Simulation summary

When BiAsSeTe2 (space group R3m) (in the unit cell of BiSbSeTe2) is calculated with PBE+D3(BJ), the ⟨d_NN⟩ is 2.961 Å and the mean bond length between the As site and its 6 nearest neighbours is 2.902 Å.